Computed values

| Compound | System | Functional | Remark | ΔG(TS1) vs. separated reactants (Ge-F forms, Ge-Ge breaks, 25 °C) [kJ mol⁻¹] |
|---|---|---|---|---|
| the aqueous cleavage of the Ge-Ge bond of Ge(OGeH3)2(GeH3)-GeH3 (a cluster model of germanium under its native oxide) by HF2⁻ | 3 further explicit waters, etchant at 1 mol/L, direct path with no adduct | r2SCAN-D4/SMD//B3LYP-D4 | this method missed its lab check; no saddle was found, so a constrained structure stands in for it | 112.0 |